Relaxed structures from a DFT study of interstitial H near the interface of Al2O3 on Ge(001)

They can include metastable forms and reference structures, such as a clean host or a free molecule. Learned potentials proposed many of the starting structures, and made any amorphous part.

A periodic cell (Al52Ge96H5O90, charge -1), relaxed in r2SCAN:
243
Lattice="11.3521 0 0 0 11.3521 0 0.9681 0.4424 29.8057" pbc="T T T"
O 8.567 8.706 0.113
H 4.41 2.516 0.233
Ge 1.954 2.048 0.4
Ge 4.748 3.995 0.529
Ge 5.04 10.624 0.471
Ge 7.586 1.42 0.783
Ge 10.633 4.855 0.8
Ge 1.203 6.427 0.8
Ge 7.47 7.435 0.855
Ge 9.966 9.618 0.896
Ge 3.36 0.462 1.828
Ge 3.229 5.523 1.864
Ge 0.284 2.977 1.973
Ge 5.84 8.797 2.003
Ge 6.333 3.067 2.114
Ge 0.409 8.423 2.056
Ge 8.926 5.901 2.153
Ge 8.873 11.337 2.214
Ge 1.873 10.153 3.197
Ge 4.508 7.155 3.293
Ge 4.746 1.67 3.447
Ge 10.327 1.506 3.455
Ge 1.815 4.263 3.455
Ge 7.588 4.456 3.58
Ge 10.299 7.278 3.631
Ge 7.376 9.981 3.556
Ge 3.168 8.652 4.73
Ge 0.455 0.107 4.796
Ge 6.019 5.864 4.824
Ge 6.024 0.15 4.885
Ge 3.245 2.943 4.905
Ge 8.956 2.953 4.921
Ge 0.395 5.742 4.865
Ge 8.838 8.654 4.989
Ge 1.77 7.248 6.234
Ge 4.595 10.038 6.226
Ge 1.824 1.512 6.294
Ge 7.463 1.554 6.298
Ge 4.625 4.427 6.271
Ge 10.358 4.361 6.326
Ge 7.424 7.207 6.337
Ge 10.32 10.109 6.271
Ge 8.898 0.154 7.708
Ge 0.401 2.944 7.717
Ge 6.03 2.987 7.688
Ge 3.195 5.839 7.672
Ge 8.884 5.774 7.696
Ge 0.336 8.636 7.674
Ge 6.011 8.666 7.694
Ge 3.215 11.432 7.693
Ge 4.619 1.536 9.108
Ge 10.302 1.567 9.132
Ge 1.792 4.401 9.118
Ge 7.468 4.371 9.108
Ge 4.596 7.249 9.099
Ge 10.27 7.218 9.125
Ge 1.759 10.047 9.083
Ge 7.448 10.076 9.111
Ge 3.161 2.928 10.527
Ge 8.859 2.96 10.545
Ge 0.353 5.806 10.548
Ge 6.042 5.823 10.463
Ge 3.149 8.638 10.501
Ge 8.838 8.64 10.539
Ge 0.375 11.483 10.498
Ge 6.063 0.162 10.552
Ge 4.621 4.392 11.827
Ge 4.553 10.08 11.872
Ge 10.277 10.112 11.884
Ge 1.731 1.518 12.004
Ge 7.485 1.563 12.024
Ge 10.298 4.346 11.957
Ge 7.392 7.21 11.957
Ge 1.745 7.269 11.976
Ge 5.978 3.039 13.319
Ge 3.218 5.773 13.251
Ge 8.865 5.778 13.328
Ge 5.903 8.665 13.3
Ge 11.66 8.762 13.351
Ge 3.177 11.428 13.394
Ge 8.997 11.512 13.416
Ge 11.59 2.856 13.456
Ge 1.836 4.31 14.63
Ge 7.388 10.093 14.59
Ge 4.677 1.492 14.732
Ge 10.221 7.311 14.687
Ge 7.48 4.334 14.782
Ge 4.495 7.215 14.753
Ge 1.663 10.16 14.914
Ge 10.145 1.635 15.149
Ge 11.789 5.873 15.817
Ge 6.48 0.491 15.973
Ge 6.273 6.062 15.983
Ge 8.572 8.578 16.025
Ge 3.123 2.789 16.103
Ge 2.781 8.36 16.148
Ge 7.936 2.485 16.37
Ge 0.573 0.44 16.56
O 7.475 7.244 16.669
O 1.504 7.056 16.822
H 11.06 5.173 16.978
O 1.77 1.916 17.086
O 6.367 3.147 17.366
O 9.088 9.517 17.378
H 5.992 11.511 17.371
O 3.562 9.136 17.47
O 3.582 3.555 17.643
O 5.773 5.855 17.711
O 8.69 2.325 18.055
O 11.702 11 18.077
O 6.454 9.155 18.181
Al 5.234 4.231 18.39
Al 6.579 7.354 18.537
Al 1.818 3.149 18.563
Al 0.975 6.752 18.578
Al 4.765 9.181 18.687
O 1.671 5.083 18.789
Al 7.023 2.41 18.967
O 11.384 3.055 18.976
Al 8.326 9.376 18.979
O 5.749 1.274 19.198
O 1.24 8.322 19.182
O 10.727 6.203 19.314
O 8.121 7.579 19.37
Al 11.673 9.78 19.376
Al 9.84 2.213 19.535
O 5.039 7.681 19.57
O 6.579 3.947 19.728
O 4.343 4.78 19.818
O 10.037 9.167 19.828
O 4.426 10.396 19.924
Al 11.162 4.573 20.025
O 7.67 10.653 20.039
O 2.47 3.009 20.213
Al 5.988 11.3 20.215
O 8.075 1.883 20.335
Al 2.685 4.923 20.32
Al 9.758 7.435 20.312
O 10.227 0.689 20.547
O 9.731 3.735 20.677
O 1.327 10.695 20.689
Al 5.59 4.422 21.137
O 2.919 6.58 21.055
Al 3.064 10.477 21.087
O 1.03 4.964 21.261
Al 4.492 7.5 21.26
Al 8.5 11.659 21.349
Al 11.585 0.439 21.646
Al 8.364 3.115 21.601
O 5.614 6.125 21.691
O 11.128 7.378 21.705
O 8.73 6.977 21.79
Al 2.689 2.396 21.867
Al 1.361 6.612 21.906
O 3.414 0.657 22.006
O 3.474 8.987 21.998
O 6.231 11.537 21.982
O 4.521 3.306 22.063
O 6.207 8.514 22.1
O 0.927 1.901 22.3
O 7.213 4.205 22.332
Al 7.032 6.978 22.276
O 8.758 1.662 22.565
O 8.457 10.335 22.675
Al 9.982 7.116 23.035
Al 4.872 0.605 23.057
Al 6.722 9.857 23.123
O 11.233 10.898 23.148
O 2.526 3.253 23.489
O 1.701 6.679 23.562
Al 4.244 3.46 23.823
Al 3.807 9.067 23.761
O 5.07 10.376 23.849
O 7.352 6.436 23.938
Al 0.845 2.693 24.034
Al 9.722 10.262 23.972
Al 7.055 4.579 24.098
O 10.321 5.795 24.189
O 9.945 8.467 24.154
O 4.787 1.827 24.307
Al 8.804 1.828 24.28
O 10.23 2.884 24.39
O 4.401 7.6 24.385
O 5.25 4.777 24.523
O 7.325 2.759 24.575
O 2.543 10.03 24.627
Al 1.003 10.931 24.568
Al 12.069 5.941 24.692
O 7.088 9.101 24.842
O 8.97 11.566 24.993
O 1.267 1.25 25.053
O 12.117 4.248 25.129
Al 9.883 4.398 25.346
Al 7.586 7.441 25.377
Al 4.835 6.338 25.454
O 11.149 10.086 25.566
O 8.107 4.719 25.651
Al 10.648 8.284 25.911
Al 5.147 1.464 26.053
O 11.955 7.054 26.056
O 6.537 11.705 26.174
Al 7.267 3.249 26.344
Al 6.385 9.953 26.288
O 8.993 7.638 26.402
Al 3.199 10.169 26.359
O 3.678 0.597 26.451
O 6.293 6.853 26.477
O 2.653 3.153 26.622
O 3.665 5.918 26.704
Al 8.349 11.669 26.74
Al 2.084 1.472 26.799
O 5.635 2.952 26.814
O 8.454 2.132 26.932
Al 12.149 3.843 26.904
O 4.83 9.588 26.944
O 10.351 4.036 27.009
O 2.688 8.546 26.961
Al 2.038 6.898 27.227
O 1.643 10.977 27.202
O 7.877 9.951 27.342
Al 11.224 10.573 27.441
O 11.869 2.18 27.485
Al 3.224 4.441 27.629
O 10.669 8.907 27.638
O 9.938 11.734 27.584
O 1.555 5.198 27.723
Al 10.083 2.269 27.773
Al 8.948 8.65 27.953
Al 6.388 6.763 28.298
Al 3.864 8.593 28.408
O 2.564 1.341 28.917
O 6.355 5.118 28.854
O 2.516 7.313 28.946
O 7.988 7.454 28.924
H 5.621 10.534 28.92
O 5.219 7.74 29.042
Al 2.121 11.017 28.971
H 11.006 5 29.246
O 3.438 3.946 29.312
O 11.761 10.763 29.299
O 3.299 9.913 29.43
O 9.635 2.596 29.453
O 7.36 0.796 29.779

A periodic cell (Al52Ge96H5O90, charge -1), relaxed in r2SCAN:
243
Lattice="11.3521 0 0 0 11.3521 0 0.9681 0.4424 29.8057" pbc="T T T"
O 8.581 8.73 0.114
Ge 4.441 4.149 0.323
Ge 5.008 10.459 0.539
Ge 2.298 1.96 0.598
Ge 7.451 1.354 0.757
Ge 10.611 4.709 0.809
Ge 1.055 6.439 0.805
Ge 7.508 7.406 0.85
Ge 9.941 9.683 0.921
Ge 3.213 0.103 1.937
Ge 0.329 2.807 1.915
Ge 5.903 2.855 1.912
Ge 3.08 5.583 1.877
Ge 8.837 5.735 2.104
Ge 0.242 8.361 2.112
Ge 5.866 8.697 2.057
Ge 8.782 11.352 2.239
Ge 4.439 7.119 3.32
Ge 1.755 9.948 3.32
Ge 1.73 4.196 3.433
Ge 7.299 4.299 3.37
Ge 4.566 1.458 3.463
Ge 10.26 1.501 3.453
Ge 10.156 7.13 3.632
Ge 7.345 9.933 3.59
Ge 8.75 2.889 4.821
Ge 5.913 5.752 4.785
Ge 3.072 8.517 4.816
Ge 0.342 11.388 4.801
Ge 3.145 2.857 4.886
Ge 0.306 5.648 4.866
Ge 5.948 11.416 4.917
Ge 8.767 8.562 5.006
Ge 4.5 9.957 6.246
Ge 1.718 1.444 6.29
Ge 7.375 1.486 6.308
Ge 4.537 4.327 6.261
Ge 10.191 4.28 6.261
Ge 1.678 7.119 6.282
Ge 7.317 7.115 6.313
Ge 10.246 10.022 6.287
Ge 0.262 2.876 7.677
Ge 5.944 2.916 7.697
Ge 3.116 5.723 7.691
Ge 8.791 5.711 7.685
Ge 0.267 8.56 7.692
Ge 5.921 8.581 7.693
Ge 3.127 11.377 7.696
Ge 8.817 11.43 7.707
Ge 4.535 1.475 9.117
Ge 10.218 1.494 9.132
Ge 1.682 4.312 9.107
Ge 7.386 4.31 9.108
Ge 10.186 7.15 9.125
Ge 4.513 7.168 9.101
Ge 1.686 9.986 9.093
Ge 7.364 10.003 9.107
Ge 3.068 2.863 10.526
Ge 8.789 2.904 10.541
Ge 11.633 5.748 10.546
Ge 5.973 5.767 10.47
Ge 3.086 8.581 10.503
Ge 8.767 8.583 10.539
Ge 11.659 11.43 10.507
Ge 5.99 11.453 10.55
Ge 4.54 4.338 11.818
Ge 4.489 10.026 11.879
Ge 10.209 10.058 11.888
Ge 1.664 1.465 12.02
Ge 7.417 1.512 12.021
Ge 10.23 4.293 11.955
Ge 1.679 7.219 11.974
Ge 7.327 7.162 11.962
Ge 5.918 3.002 13.311
Ge 3.161 5.733 13.253
Ge 8.81 5.735 13.324
Ge 5.854 8.628 13.308
Ge 11.61 8.723 13.357
Ge 3.127 11.388 13.402
Ge 8.934 11.465 13.416
Ge 11.536 2.824 13.464
Ge 1.784 4.282 14.642
Ge 7.33 10.062 14.611
Ge 4.633 1.462 14.734
Ge 10.173 7.266 14.682
Ge 7.428 4.297 14.779
Ge 4.455 7.171 14.753
Ge 1.622 10.127 14.924
Ge 10.11 1.585 15.143
Ge 11.747 5.852 15.835
Ge 6.442 0.481 15.986
Ge 6.245 6.04 15.993
Ge 8.549 8.553 16.022
Ge 3.096 2.776 16.105
Ge 2.766 8.341 16.148
Ge 7.949 2.453 16.352
Ge 0.555 0.429 16.567
O 7.451 7.224 16.685
O 1.466 7.053 16.824
H 11.033 5.163 17.012
O 1.755 1.904 17.102
O 6.367 3.165 17.379
O 9.104 9.481 17.37
H 5.932 11.492 17.372
O 3.573 9.103 17.467
O 3.564 3.551 17.648
O 5.75 5.858 17.727
O 8.705 2.344 18.048
O 11.686 11.014 18.099
O 6.47 9.161 18.186
Al 5.232 4.229 18.391
Al 6.592 7.354 18.535
Al 1.834 3.157 18.569
Al 0.976 6.774 18.581
Al 4.777 9.184 18.681
O 1.675 5.106 18.809
Al 7.044 2.443 18.959
O 11.405 3.073 18.989
Al 8.339 9.38 18.972
O 5.761 1.32 19.213
O 1.256 8.339 19.195
O 10.738 6.224 19.331
O 8.129 7.586 19.387
Al 11.686 9.794 19.389
Al 9.858 2.234 19.532
O 5.061 7.699 19.587
O 6.612 3.976 19.748
O 4.359 4.792 19.826
O 10.049 9.182 19.835
O 4.45 10.421 19.905
Al 11.191 4.597 20.033
O 7.7 10.676 20.02
O 2.482 3.036 20.227
Al 6.019 11.319 20.184
O 8.102 1.908 20.325
Al 2.7 4.953 20.324
Al 9.772 7.454 20.319
O 10.251 0.721 20.57
O 9.751 3.765 20.677
O 1.353 10.726 20.694
Al 5.61 4.46 21.135
O 2.953 6.607 21.069
Al 3.095 10.52 21.074
Al 8.507 0.341 21.342
O 1.053 4.996 21.281
Al 4.519 7.534 21.278
Al 8.373 3.152 21.58
Al 11.617 0.47 21.656
O 5.644 6.155 21.711
O 11.167 7.421 21.714
O 8.767 7.005 21.815
Al 2.71 2.431 21.877
Al 1.394 6.648 21.913
O 6.292 11.588 21.948
O 3.46 0.702 21.997
O 3.511 9.044 22
O 4.546 3.345 22.072
O 6.256 8.555 22.099
O 0.971 1.921 22.333
Al 7.065 7.014 22.286
O 7.238 4.226 22.36
O 8.764 1.706 22.561
O 8.496 10.373 22.68
Al 4.938 0.67 23.011
Al 10.032 7.156 23.044
Al 6.77 9.885 23.131
O 11.288 10.937 23.173
O 2.557 3.297 23.512
O 1.759 6.723 23.568
Al 4.274 3.515 23.819
Al 3.86 9.156 23.755
O 5.134 10.455 23.835
O 7.379 6.469 23.956
Al 9.775 10.291 23.957
Al 0.893 2.712 24.072
Al 7.107 4.622 24.11
O 10.391 5.831 24.183
O 9.996 8.508 24.167
O 4.866 1.888 24.292
Al 8.873 1.851 24.263
O 4.493 7.677 24.306
O 10.295 2.906 24.388
O 7.387 2.779 24.621
O 5.296 4.797 24.57
Al 1.058 10.987 24.601
Al 12.135 5.986 24.701
O 2.612 10.102 24.652
O 7.128 9.125 24.853
O 9.056 11.599 24.99
O 1.315 1.299 25.114
O 12.133 4.296 25.187
Al 10.015 4.427 25.346
Al 4.868 6.431 25.401
Al 7.631 7.47 25.402
O 8.218 4.76 25.639
O 11.244 10.105 25.604
Al 10.688 8.333 25.932
Al 5.235 1.422 25.98
O 11.97 7.072 26.078
O 6.629 11.734 26.139
Al 7.48 3.289 26.335
Al 6.447 9.984 26.302
O 9.037 7.694 26.422
Al 3.253 10.229 26.397
O 3.761 0.662 26.458
O 3.554 6.056 26.503
O 6.323 6.842 26.483
O 2.725 3.218 26.613
Al 8.454 11.676 26.736
O 5.818 2.915 26.847
Al 2.184 1.537 26.908
O 4.882 9.63 26.928
O 8.543 2.126 26.971
Al 12.193 3.879 26.976
O 10.393 4.035 27.038
O 2.701 8.619 26.984
Al 2.025 6.983 27.235
O 7.949 10.004 27.331
O 1.736 11.053 27.27
Al 3.278 4.608 27.479
Al 11.335 10.589 27.488
O 11.958 2.232 27.589
H 5.336 3.343 27.643
O 10.04 11.746 27.585
O 10.739 8.934 27.665
Al 10.161 2.261 27.845
O 1.635 5.219 27.812
Al 9.014 8.724 27.991
Al 6.456 6.796 28.325
Al 3.823 8.606 28.457
O 4.479 4.134 28.617
O 2.731 1.429 28.933
O 7.987 7.583 28.901
O 2.436 7.375 28.962
O 5.144 7.645 28.978
H 5.649 10.33 28.99
Al 2.193 11.128 29.067
H 10.972 4.928 29.243
O 6.72 5.285 29.154
O 11.824 10.811 29.352
O 9.579 2.529 29.489
O 3.318 9.941 29.469
O 7.278 0.671 29.749

A periodic cell (Al52Ge96H5O90, charge -1), relaxed in r2SCAN:
243
Lattice="11.3521 0 0 0 11.3521 0 0.9681 0.4424 29.8057" pbc="T T T"
O 8.528 8.701 0.093
Ge 4.981 10.483 0.489
Ge 7.44 1.397 0.711
Ge 3.704 3.643 0.732
Ge 10.61 4.742 0.749
Ge 1.072 6.448 0.773
Ge 7.473 7.359 0.797
Ge 2.075 1.753 0.889
Ge 9.896 9.669 0.88
Ge 5.864 2.906 1.858
Ge 0.23 2.901 2.041
Ge 5.816 8.667 1.983
Ge 3.294 0.056 2.087
Ge 2.95 5.568 2.055
Ge 8.83 5.738 2.085
Ge 0.21 8.357 2.078
Ge 8.73 11.353 2.2
Ge 4.424 7.116 3.336
Ge 1.71 9.93 3.336
Ge 7.273 4.314 3.354
Ge 4.619 1.506 3.522
Ge 10.202 1.46 3.47
Ge 7.293 9.918 3.545
Ge 1.617 4.236 3.597
Ge 10.138 7.136 3.624
Ge 8.715 2.892 4.82
Ge 5.905 5.76 4.798
Ge 3.053 8.519 4.827
Ge 0.321 11.388 4.822
Ge 3.121 2.862 4.927
Ge 5.95 11.402 4.941
Ge 0.214 5.682 4.967
Ge 8.732 8.57 4.976
Ge 1.697 1.442 6.313
Ge 7.368 1.481 6.323
Ge 4.523 4.341 6.278
Ge 10.123 4.277 6.309
Ge 1.656 7.139 6.312
Ge 7.303 7.129 6.318
Ge 4.475 9.963 6.26
Ge 10.211 10.017 6.285
Ge 5.932 2.918 7.705
Ge 11.589 2.881 7.692
Ge 3.103 5.739 7.708
Ge 8.745 5.721 7.719
Ge 5.904 8.588 7.7
Ge 11.595 8.577 7.71
Ge 3.106 11.379 7.716
Ge 8.811 11.434 7.723
Ge 4.521 1.479 9.125
Ge 1.665 4.319 9.113
Ge 7.356 4.314 9.134
Ge 4.501 7.178 9.116
Ge 10.168 7.154 9.136
Ge 1.665 9.994 9.112
Ge 7.349 10.009 9.113
Ge 10.207 1.497 9.151
Ge 3.057 2.872 10.532
Ge 5.951 5.774 10.491
Ge 3.072 8.588 10.513
Ge 8.754 8.593 10.548
Ge 11.647 11.439 10.527
Ge 8.777 2.911 10.552
Ge 11.622 5.756 10.555
Ge 5.981 11.461 10.558
Ge 4.522 4.343 11.832
Ge 4.481 10.033 11.884
Ge 10.195 10.065 11.901
Ge 1.659 1.472 12.029
Ge 7.407 1.518 12.03
Ge 10.223 4.299 11.962
Ge 1.67 7.225 11.982
Ge 7.32 7.168 11.97
Ge 5.91 3.009 13.316
Ge 3.149 5.74 13.263
Ge 8.808 5.744 13.329
Ge 5.848 8.636 13.312
Ge 11.604 8.729 13.361
Ge 3.124 11.395 13.408
Ge 8.925 11.477 13.428
Ge 11.533 2.832 13.471
Ge 7.325 10.066 14.616
Ge 4.635 1.464 14.738
Ge 1.779 4.287 14.65
Ge 10.175 7.271 14.69
Ge 7.428 4.302 14.776
Ge 4.452 7.177 14.754
Ge 1.616 10.133 14.924
Ge 10.106 1.601 15.154
Ge 11.748 5.857 15.847
Ge 6.44 0.481 15.996
Ge 6.251 6.049 15.989
Ge 8.552 8.562 16.022
Ge 3.102 2.78 16.105
Ge 2.766 8.348 16.145
Ge 7.927 2.467 16.374
Ge 0.559 0.446 16.566
O 7.462 7.227 16.672
O 1.48 7.053 16.82
H 11.033 5.17 17.022
O 1.762 1.911 17.095
O 6.384 3.158 17.363
O 3.594 9.13 17.436
O 9.113 9.501 17.357
H 5.923 11.52 17.387
O 3.582 3.553 17.637
O 5.761 5.863 17.715
O 8.716 2.345 18.054
O 11.696 11.023 18.088
O 6.485 9.169 18.171
Al 5.25 4.235 18.392
Al 6.6 7.364 18.541
Al 1.846 3.17 18.574
Al 1.009 6.778 18.592
Al 4.79 9.195 18.664
O 1.704 5.111 18.807
Al 7.068 2.448 18.978
O 11.416 3.088 18.981
Al 8.363 9.391 18.97
O 5.792 1.315 19.198
O 1.288 8.357 19.167
O 10.769 6.229 19.327
O 8.149 7.596 19.371
Al 11.709 9.805 19.383
Al 9.875 2.245 19.547
O 5.062 7.708 19.563
O 6.619 3.991 19.707
O 4.374 4.788 19.819
O 10.075 9.187 19.813
O 4.465 10.436 19.878
Al 11.214 4.603 20.045
O 7.728 10.69 20.011
O 2.495 3.035 20.222
Al 6.041 11.316 20.178
Al 2.726 4.953 20.334
Al 9.812 7.465 20.31
O 8.118 1.928 20.351
O 10.262 0.731 20.57
O 9.785 3.763 20.695
O 1.363 10.738 20.679
Al 3.108 10.529 21.046
Al 5.648 4.452 21.13
O 2.982 6.607 21.072
O 1.08 5.004 21.284
Al 4.551 7.539 21.273
Al 8.519 0.353 21.363
Al 8.425 3.144 21.628
Al 11.626 0.474 21.658
O 5.688 6.161 21.65
O 11.211 7.437 21.705
O 8.822 7.009 21.781
Al 2.745 2.426 21.873
Al 1.43 6.655 21.926
O 6.31 11.574 21.941
O 3.478 0.692 21.979
O 4.572 3.326 22.041
O 6.287 8.554 22.048
O 3.515 9.051 21.956
Al 7.111 7.011 22.225
O 0.99 1.923 22.323
O 7.262 4.23 22.323
O 8.793 1.701 22.603
O 8.515 10.372 22.668
Al 4.949 0.647 23.011
Al 10.073 7.151 23.037
Al 6.783 9.883 23.099
O 11.29 10.919 23.161
O 2.6 3.28 23.504
O 1.779 6.743 23.581
Al 3.854 9.145 23.711
Al 4.334 3.488 23.801
O 5.136 10.421 23.806
O 7.447 6.478 23.877
Al 9.762 10.306 23.975
Al 0.913 2.72 24.053
Al 7.167 4.603 24.104
O 10.451 5.828 24.178
O 4.49 7.652 24.191
O 10.013 8.505 24.167
O 4.87 1.851 24.271
Al 8.85 1.904 24.326
O 10.331 2.911 24.409
O 5.338 4.825 24.455
O 2.617 10.058 24.649
Al 1.069 10.942 24.566
O 7.408 2.858 24.653
Al 0.827 5.966 24.713
O 7.178 9.161 24.806
O 9.052 11.622 25.01
O 1.34 1.261 25.06
O 0.864 4.276 25.187
Al 4.9 6.414 25.282
Al 7.699 7.493 25.294
Al 10.018 4.433 25.366
O 8.274 4.829 25.602
O 11.254 10.104 25.604
Al 10.732 8.308 25.937
Al 5.249 1.502 26.013
O 12.021 7.036 26.115
O 6.613 11.73 26.165
O 6.339 6.937 26.305
Al 6.478 9.978 26.279
O 3.776 0.611 26.449
O 3.662 5.961 26.448
O 9.057 7.684 26.393
Al 3.296 10.175 26.392
O 2.764 3.127 26.641
Al 7.344 3.521 26.559
Al 2.164 1.464 26.749
O 5.659 3.012 26.742
Al 8.404 11.744 26.748
O 8.496 2.216 26.978
Al 0.946 3.844 26.976
O 2.798 8.53 26.956
O 4.934 9.59 26.959
O 10.481 4.05 27.052
Al 2.145 6.876 27.223
O 7.952 9.992 27.343
O 1.75 11.011 27.27
Al 3.505 4.474 27.438
O 11.982 2.175 27.541
Al 11.306 10.607 27.468
O 10.01 0.423 27.589
O 10.729 8.94 27.663
Al 10.156 2.297 27.797
O 1.801 5.138 27.817
O 6.987 4.852 28.013
Al 9.001 8.681 27.951
Al 6.561 6.623 28.064
H 6.148 4.433 28.323
Al 3.983 8.518 28.394
O 4.546 4.491 28.834
O 8.043 7.405 28.856
O 5.302 7.471 28.864
H 5.568 10.464 28.913
O 2.559 7.315 28.961
Al 2.225 11.028 29.042
O 2.706 1.352 29.169
H 10.99 4.873 29.192
O 11.834 10.76 29.342
O 3.385 9.849 29.415
O 9.615 2.547 29.487
O 7.27 0.685 29.751
